DFT results

Compound	Space group	Case	Theory	Calculated band gap [eV]
cubic Rb₃PBr₆	Fm-3m	pressurized to 1 GPa	DFT-HSE06	3.22
monoclinic Zr₂GeSi₃	C2	-	MS2	0.00
tetragonal strontium aluminum niobate	P4/mmm	-	DFT (LDA)	0.45
monoclinic Al₂GeSiO₇	Cm	biaxially strained by -0.5% in the (001) plane	DFT-r2SCAN	4.17